Computed values

When Tl<sub>2</sub>Na<sub>4</sub>CSe in R-3m is calculated with MACE-MPA-0 (machine-learned potential), the elastic stiffness c11 is 31.04 GPa, the elastic stiffness c12 is 28.54 GPa, the elastic stiffness c13 is 10.98 GPa, the elastic stiffness c33 is 19.00 GPa and the elastic stiffness c44 is 10.02 GPa.

When titanium vanadium chloride (TiVCl<sub>6</sub>) in P-31m is calculated with PBE+D3(BJ), the lattice parameter a is 6.138 Å, the unit-cell edge length c is 5.751 Å, the crystal density is 2.757 g/cm3, the mean distance to the closest neighbouring atom is 2.378 Å, the shortest Ti–neighbor distance in the first coordination shell is 2.376 Å and the longest Ti–X distance (X = first-shell neighbor) is 2.376 Å.

We ran GGA-PBE on vanadium(II) fluoride (VF<sub>2</sub>) in P4<sub>2</sub>/mnm (+0.5% (001) biaxial strain) and found that its harmonic mean of the directional hole effective masses is 3.345 mₑ, its largest atomic spin magnetic moment is 2.699 Bohr magnetons, its total energy per atom referenced to zero strain is 0.089 meV atom⁻¹ and its direction-averaged in-plane stress σ<sub>ip</sub> (positive for tension) is 0.675 GPa.

When sodium titanium vanadium oxide (Na<sub>2</sub>Ti<sub>2</sub>VO<sub>7</sub>) in P2<sub>1</sub>/m is calculated with r²SCAN, the calculated E<sub>CBM</sub> − E<sub>VBM</sub> over the mesh k-points only (may exceed the true E<sub>g</sub>, taken as 0 if below 0.1 eV) is 0.82 eV.